Crystal & Space group & System & Method & Remark & Combined contribution of all germanium atoms to the net spin magnetisation [electrons] & Combined contribution of all silicon atoms to the net spin magnetisation [electrons] \\
\hline
zinc-blende Si0.5Ge0.5 & No. 216 & silicon-site vacancy, an ordered alloy, charge +1, spin 1/2, about C3v symmetry & PBEsol on HSE06 geometries & sensitive to the k-mesh & 0.64 & 0.36 \\